Simulation summary

At the r2SCAN with HSE06 band edges level, N on Al's site in Ca3AlN3 (P21/c) shows a 0–0 transition energy for hole capture starting from charge state +1 of 1.83 eV, a Franck–Condon shift for hole capture at charge +1 of 0.71 eV, an average phonon energy ⟨ħω⟩ for hole trapping at a defect of charge +1 of 78 meV, a lower-bound Huang-Rhys factor for capture of a hole by the defect with charge +1 of 9.1, a classical activation barrier to radiationless hole capture at a centre of charge +1 of 0.44 eV and a PL peak position for radiative hole capture by the +1 charge state of 1.12 eV.